Computed values

r2SCAN predicts that a neutral Pd-on-Fe antisite defect (Pd_Fe) in Fe2Pd6Au intermetallic (Fmmm) (27-atom supercell) has an average nearest-neighbor outward relaxation at the defect site of 0.025 Å and a greatest distance moved by any host atom of 0.094 Å.
vdW-DF-cx predicts that substitutional Se on the Br site (Se_Br) in CsScCdBr6 (cesium scandium cadmium bromide) (P312) (1 of 18 replaced) has a total spin moment per cell of 0.999 Bohr magnetons and a largest local spin magnetic moment μ_spin of 0.494 Bohr magnetons.
r²SCAN+SOC predicts that a (110) slab of ZrRhZnIn intermetallic (F-43m) (t_film = 6.9 Å) (remark: doubtful: it includes the strain energy of another functional's geometry) has a surface energy of 1.40 J m-2.
HSE03 gives a (11-20) slab of CoAl intermetallic (P3m1) (t_film = 6.7 Å) a net magnetization of 0.88 Bohr magnetons per atom.
HISS predicts that substitutional As on the Ge site (As_Ge) in Mg3PdAl3Ge2 (magnesium palladium aluminum germanide) (P-62m) (16.7% As substitution) has a N(E) within ~0.4 eV of EF of 0.127 states/eV per atom.
HSE06+D3(BJ) gives substitutional P on the S site (P_S) in In3SSe2 (C2/m) (1 of 6 replaced) (remark: doubtful: it includes the strain energy of another functional's geometry) a substitutional energy of 2.29 eV.
r²SCAN+D3(BJ)-ATM gives TiCu2Ge (P4/mmm) a N(E) within ~0.4 eV of EF of 0.540 states/eV per atom.
LDA gives substitutional Pb on the Mg site (Pb_Mg) (12-fold site) in Mg2Si (magnesium silicide) (Pnma) (1 of 16 replaced) (remark: doubtful: it includes the strain energy of another functional's geometry) a substitutional energy of 0.90 eV.